According to HSE06@PBE, magnesium zirconium trioxide (MgZrO₃) in Cm (under biaxial strain of -3.6% in the (001) plane, other dimensions fixed) has a calculated smallest direct gap of 4.822 eV.